pyrochlore Pr2Zr2O7: calculated and measured properties

Lattice thermal conductivity at 300 K. In the lab it is 1.5 W/(m K) (thermal conductivity). Calculations give 1.9 W/(m K) with r2SCAN.

Density. In the lab it is 6270 kg/m³, or 6.27 g/cm³. Calculations give 6.17 g/cm³ with r2SCANh, 6.14 g/cm³ with r2SCAN and 6.18 g/cm³ with HSE06.